DFT results

When SrPO3F (P2_1/c) is calculated with DFT (PBEsol), the B0 is 55 GPa.
When CdHgMg2SSe3 (Cm) is calculated with PET-OMAD-S (machine-learned potential), the B0 is 50 GPa.
We ran MACE-MPA-0 (machine-learned potential) on NbZr2Hf2N5 (I4mm) and found that its B0 is 272 GPa.
When RuNiLaGe2 (F222) is calculated with r2SCAN meta-GGA, the B0 is 117 GPa.
When Sn7CdO8 (Amm2) is calculated with rVV10, the B0 is 37 GPa.
We ran DFT (PBEsol) on Pt4Co5 (I4/mmm) and found that its B0 is 248 GPa.
We ran PET-OMat-S (machine-learned potential) on Ga2SiSe (I-42d) and found that its B0 is 55 GPa.
We ran DFT (PBEsol) on ordered Ga0.5Al0.5Sb (Pca2_1) and found that its B0 is 52 GPa.
When CuPdMg3 (Cmcm) is calculated with DFT (PBEsol), the B0 is 67 GPa.
We ran PET-OMat-S (machine-learned potential) on SrCaPdGa (Amm2) and found that its B0 is 30 GPa.
We ran DFT (PBEsol) on IrCo4 (I4/mmm) and found that its B0 is 244 GPa.
When H4NCl (P-43m) is calculated with DFT (PBEsol), the B0 is 28 GPa. As measured, H4NCl (solid, Pm-3m) has a bulk modulus of 18.2 GPa (single crystal, 300 K, from single-crystal elastic constants, cubic).